DFT results

| compound | symmetry | case | theory | result |
|---|---|---|---|---|
| Lu3Au3Sb4 | I-43d | - | PBEsol, Reuss's bound at 300 K | Reuss lower bound on the bulk modulus at T = 300 K from GGA-PBEsol 88.3 GPa |
| Sc3SeS3 | Cm | wavelength: 1000, thickness: 10 | DFT-r2SCAN | minimum principal-axis plasma energy ħω_p,min 0.89 eV; ratio of the second-largest to the largest principal plasma energy 0.76; reflectivity R(λ = 1000 nm) 27 %; plasmonic quality factor −ε_1/ε_2 at 1000 nm 0.00; CIELAB lightness 52; a* (+ red, − green) -2 |